DFT results

Within r2SCAN+rVV10, a neutral antimony vacancy (V_{Sb}) in hexagonal GST124 (at the Sb-rich extreme) (remark: ends as Ge on Sb's site, 4.4 Å from a vacancy of Ge) is found to have a formation energy E_f of -0.03 eV.
Fluorine at the selenium position (F_{Se}) in Ge₂SeS (Pmc2₁) was studied in DD-RSH-CAM, where its charge-state transition level (+/-) referenced to the VBM equals 1.07 eV and its charge-state transition level (+/-) under the CBM equals 0.44 eV.
TiRhAs (F4̄3m) was studied in HSE06+SOC, where its S (undoped, 900 K) equals 395 μV K⁻¹.
Within DFT-r2SCAN, CaIrF₅ (C2/c) is found to have a magnitude of the Ir quadrupole coupling constant of 447 MHz and a frequency of the uppermost Ir NQR line of 244 MHz.
Within DFT-r2SCAN, the 197Au Mössbauer effect in La₈Au₂Ga (C2/m) is found to have a nuclear quadrupole splitting of Au of 2.03 mm/s, an electric field gradient V_zz at Au of 18.1 ×10²¹ V/m² and an electric field gradient asymmetry η at the gold nucleus of 0.58.
RhSi₂O(PO₄)₃ (P321) (evaluated at temperature T = 600 K) was studied in DFT-r2SCAN, where its phonon thermal conductivity equals 1.9 W m-1 K-1, its lattice thermal conductivity κ_L for 100 nm grains equals 1.8 W m-1 K-1 and its anharmonic linewidth/frequency (heat-capacity-weighted, %) equals 3.9.
Within HSE06+SOC, holes in Y4C7 (P21/c) is found to have a (S²σ/τ)_max at T = 600 K of 19 ×10¹⁰ W/(m K² s) and a (S²σ/τ)_max at T = 900 K of 29 ×10¹⁰ W/(m K² s).
Within DFT-r2SCAN, LaMgPt (P-62m) is found to have a lowest plasmon energy of 10.91 eV.
Within r2SCAN+rVV10 and r2SCAN, orthorhombic antiperovskite Ba₃GeO is found to have a hole-polaron mass m_pol of 0.69 m_e.
Within r2SCAN+SOC, Ta₂Ni₃Si Laves phase is found to have an orbital moment of Si for c-axis magnetisation of 0.002 μB and a Si orbital moment for magnetization along the a axis of 0.000 μB.
Nb on Hf's site in HfTi3O8 (P-1) (in the growth that favours it most) was studied in r2SCAN with HSE06 band edges (remark: further charges may be stable), where its defect formation energy E^f for a mid-gap Fermi level equals -1.45 eV.
NpO₂F₂ (neptunyl(VI) fluoride) (R3̄m) was studied in r2SCAN+rVV10, where its local magnetic moment on Np equals 0.79 μB and its local magnetic moment on O equals -0.06 μB.